crystal  system  theory  remark  Hf Bader charge (ground state) [e]  final-state Bader charge of Hf, including the core-hole charge [e]
am-HfO2 with a surface OH concentration of 6.7 per nm²  surface Hf atom (bonded to 6 O, and to P of the adsorbate; 3.3 Å below the adsorbate-free surface's top heavy atom) beside intact adsorbed PH3, 0.84 nm⁻² coverage  r2SCAN on r2SCAN+rVV10 geometries  one small patch, and a learned potential made the glass  2.59  2.72